{"formula": "Ti4BC", "sg": "#74", "case": "at 4 GPa", "xc": "SevenNet-l3i5 (machine-learned potential)", "V/N [A^3/atom]": 13.3}
{"formula": "TaW3Se8", "sg": "#44", "case": "+1.5% strain applied along the [100] axis", "xc": "r2SCAN+D3(BJ)", "V/N [A^3/atom]": 21.1}
{"formula": "ScHf5", "sg": "#8", "case": "at 1 GPa", "xc": "DFT-PBEsol", "V/N [A^3/atom]": 21.5}
{"formula": "AlB4P5", "sg": "Imm2", "xc": "DFT (r2SCAN)", "V/N [A^3/atom]": 13.2}